Formula; Space group; System; Method; Remark; Result
gaseous SeI4⁻; -; doublet, rearranged, anion of: selenium tetraiodide; ωB97X-D3(BJ); -; "zero point energy (ZPE) 0.057 eV; harmonic wavenumber of the lowest-frequency vibration 14 1/cm; ω_max (harmonic) 233 1/cm"
the reaction SiF2(CH3)2* → SiF(CH3)2* + F* on Ru(0001); -; -; harmonic transition-state theory on RPBE//rev-vdW-DF2; "DFT didn't follow the whole path; the reactant is unbound in this method, so this means little"; "log10 of the rate constant of the forward reaction in s⁻¹ at 200 °C -0.8; log10 of the rate constant of the forward reaction in s⁻¹ at 300 °C 1.4; log10 of the rate constant of the forward reaction in s⁻¹ at 400 °C 3.0"
pristine Mo(110); -; "reaction Hf(NMe2)4 → C8H23HfN4* + H* (by C-H scission; Hf(NMe2)4 = tetrakis(dimethylamido)hafnium) at a full inhibitor layer of butanal (bound by butanal → C4H7O* + ½ H2; 5.9 per nm²), 1.54 nm² supercell"; r²SCAN+rVV10; "not checked against measurements; a product has no bond to the surface, and might desorb"; energy of the adsorbed products relative to the separated reactants 0.53 eV
amorphous Al2O3 with 7.2 OH per nm²; -; "reaction [C4H9O3P]H* + Mo(NtBu)2(NMe2)2 → [C4H9O3P]Mo(NtBu)2(NMe2)* + HNMe2 (Mo(NtBu)2(NMe2)2 = bis(tert-butylimido)bis(dimethylamido)molybdenum) at a full inhibitor layer of butylphosphonic acid (bound by BuPO3H2 + OH* → PC4H10O3* + H2O; 5.4 per nm²), 1.11 nm² cell, gas at 10 Pa"; transition-state theory on r²SCAN+rVV10; "not checked against measurements; crowded by its periodic images; one patch of a glass that a learned potential made; the reference layer relaxed to a lower form; the slab has a lower form; with estimated vibrations"; "Arrhenius activation energy of the surface reaction starting from the adsorbed state at 250 °C 1.11 eV; base-10 logarithm of the Arrhenius A factor for reaction from the adsorbed precursor state in s⁻¹ at 250 °C 12.5; log10(k/s⁻¹) from the adsorbed state at 250 °C 1.8"
formation of Rh(SiH2Cl)Cl2(PF3) from RhCl(PF3) and SiH2Cl2 by gas-phase oxidative addition; -; -; PBE0-D3(BJ)//ωB97X-D3(BJ); the same calculation in ωB97M-V missed its lab check on transition metals' reaction enthalpies; ΔH of reaction at 298 K -104.7 kJ/mol
bare Co(0001); -; ordered monolayer of the phosphonic acid C6H7O3P (R-PO(OH)2 → RPO3* + H2, R = phenyl); rev-vdW-DF2; "not checked against measurements; a small difference, which magnifies errors"; "ΔE_rxn per additional molecule for a coverage change from 3.17 to 3.81 nm⁻² (exothermic if negative) -1.9 eV; ΔE_rxn per additional molecule for a coverage change from 3.81 to 4.76 nm⁻² (exothermic if negative) -2.9 eV"
α-cristobalite SiO2(101) surface with 4.9 single silanol groups per nm²; -; band of the wag of CH2 bonded to C and Si (one mode per cell) at the reacting site after the step O-H* + Si(nPr)Cl3 → O-Si(nPr)Cl2* + HCl, cell area 1.6 nm²; r²SCAN+rVV10; "not checked against measurements; the product may have lower forms"; IR band intensity per simulation cell (electric field along the surface normal) 3.7 km/mol
Cu; Fm-3m; free-standing 0.41 nm thick (111) film, 2 atomic layers, 300 K, current along [1-21]; PBEsol on rescaled r²SCAN geometries; not checked against measurements; "width-normalized ballistic conductance 6.52 G₀/nm; Sharvin conductance per unit cross section G_Sh/A 1.23 ×10¹⁵ S/m²; ballistic conductance per unit area normalised by its bulk value 1.08; CRTA conductivity divided by the bulk value at identical τ 1.08"
SrTiO3; Pm-3m; Pm-3m perovskite, shear plane (110), shear direction [1-10], all other stresses zero; r2SCAN; in r2SCAN the structure is unstable, or nearly so, even before it's strained; "d(Ti–O) of the most stretched bond at shear strain γ = 17.5% 2.171 Å; d(Ti–O) of the most stretched bond at shear strain γ = 21% 2.224 Å; d(Ti–O) of the most stretched bond at shear strain γ = 24.5% 2.278 Å; d(Ti–O) of the most stretched bond at shear strain γ = 28% 2.334 Å; d(Ti–O) of the most stretched bond at shear strain γ = 31.5% 2.389 Å; d(Ti–O) of the most stretched bond at shear strain γ = 35% 2.446 Å"
Hf0.5Zr0.5O2, tetragonal, S.G. P42/nmc, 6.25% of cation sites occupied by Si; -; +3% biaxial strain relative to the polar phase's (111) plane, lowest-energy orientation for this phase, one Hf15Zr15Si2O64 SQS cell; r²SCAN+rVV10; the tetragonal cell is distorted, and is tetragonal only on average; "mass density ρ 7.803 g/cm^3; effective frequency of the polar lattice vibrations 267 1/cm"
clean Ge(001)-2×1; -; "reaction BH3(g) → BH2* + H* (dissociative adsorption; BH2 goes to the Ge atom and H to the Ga atom) at the two atoms of one dimer (bare Ge and bare Ga), 2.56 nm² cell"; HSE06-D3(BJ)//r²SCAN+rVV10; r2SCAN+rVV10 missed its lab check on barriers; "surface reaction barrier from the adsorbed reactant, E_act 0.74 eV; relative energy of the transition state (zero = separated reactants) -0.75 eV; reverse activation barrier E_a(rev) 0.13 eV"
a-InGaZnO4 at a low density of 4.75 g/cm³; -; O atom (bonded to 1 In, 1 Ga and 1 Zn at 1.84 to 2.04 Å), pristine structure from quench run 4; HSE06 on r²SCAN geometries; "such values missed their lab check; a learned potential made the glass"; C_Q(¹⁷O) 5.17 MHz